Simulation summary

Compound	Case	Theory	Remark	Result
BaTiO$_3$ (perovskite, 8 f.u.) with La-for-Ba substitution (×2) and Ba vacancy (×1)	most stable configuration found, fully relaxed, monoclinic Cm, pseudocubic a ≤ b ≤ c	r2SCAN+rVV10	not checked against measurements	unit cell parameter a 3.942 Å; lattice constant b 3.954 Å; lattice parameter c 3.954 Å; cell volume per formula unit 61.64 Å³; average bond angle at the anions bridging octahedra 171.6 deg; max. cell-angle deviation from 90° 0.1 deg
(Ca, Hf) co-doped layered hexagonal AlN with 25% Ca and 25% Hf on the cation sites, layers held flat	zero pressure, one Al$_{24}$Ca$_{12}$Hf$_{12}$N$_{48}$ SQS	r²SCAN	not checked against measurements	a lattice parameter 3.586 Å; lattice constant c 4.492 Å